1. Ni2BC (space group Amm2), 3 + 3 superlattice: r2SCAN meta-GGA average bond length from C to its 2 closest atoms 1.498 angstrom